DFT results

RPBE run on Al at the fcc Cu Σ13 (431)[-111] symmetric tilt boundary, areal solute density 1/0.98 nm⁻² (remark: the same calculation in r2SCAN missed its lab check) finished: minimum segregation energy over all sites, relative to a substitutional site in bulk Cu (negative if bound) = -0.11 eV